[MACE-MPA-0 (machine-learned potential)] sinoite (Si2N2O), +1.2% [100]/[001] shear strain: strain energy per atom = 0.335 meV/atom, shear stress σs = 0.737 GPa